Computed values

Crystal; Symmetry; Functional; E_f [eV per atom]
S2 Se2 Sn1 Zr1; Imm2, orthorhombic; DFT (PBEsol); -0.9
Ag1 Al3 Au5 Zr3; Imm2, orthorhombic; DFT (PBEsol); -0.5
RuAl2; Fm-3m; r2SCAN+rVV10; -0.3
Cs2CuAuI6; I4/mmm; DFT (PBEsol); -0.9